Task: estimate the HSE06 result for Tl₂Se [P31m, no. 157].
Answer: calculated band gap E_g 1.22 eV

Q: What does r2SCAN+rVV10 give for rutile-type VF₂?
A: The calculated band gap E_g is 1.99 eV.

Q: What does GW (G0W0@r2SCAN) give for Rb₂AgAuBr₆ [I4/mmm, no. 139] (start: r²SCAN)?
A: The calculated band gap E_g is 0.56 eV.

Q: What does HSE06 give for ThSe₂S [Pnma, no. 62]?
A: The calculated band gap E_g is 2.03 eV.

Q: What does r2SCAN+rVV10 give for Cs₄TlSbCl₁₂ [P4/mmm, no. 123]?
A: The calculated band gap E_g is 1.12 eV.

Q: What does DD-r2SCANH with spin-orbit coupling give for CsCu₃Se₂ [P3̄m1, no. 164]?
A: The calculated band gap E_g is 2.98 eV.

Q: What does HSE06 give for Rb₂SiAs₂ [Ibam, no. 72]?
A: The calculated band gap E_g is 1.71 eV.

Task: estimate the HSE06 result for BaCa₂Br₆ [P2₁/c, no. 14].
Answer: calculated band gap E_g 5.50 eV

Q: What does HSE06 give for LuCuSb₂ [P4/nmm, no. 129]?
A: The calculated band gap E_g is 0.00 eV.

Q: What does r2SCAN give for CoPd₅P [P4/mmm, no. 123]?
A: The calculated band gap E_g is 0.00 eV.

Q: What does DD-RSH-CAM with spin-orbit coupling give for LiTl₂LuF₆ [Fm3̄m, no. 225]?
A: The calculated band gap E_g is 7.01 eV.

Q: What does HSE06 give for NaLiNiP₂ [Cmcm, no. 63]?
A: The calculated band gap E_g is 0.61 eV.

Task: estimate the HSE06 result for RbCdF₃ [Pm3̄m, no. 221].
Answer: calculated band gap E_g 5.25 eV

Q: What does r2SCAN+rVV10 give for HgZnPo2 [P41212] (no spin)?
A: The calculated band gap E_g is 0.00 eV.

Task: estimate the HSE06 result for Na₂CuInBr₆ [R3, no. 146].
Answer: calculated band gap E_g 2.64 eV

Q: What does r2SCAN give for CrRe₃B₂ [Pmc2₁, no. 26]?
A: The calculated band gap E_g is 0.00 eV.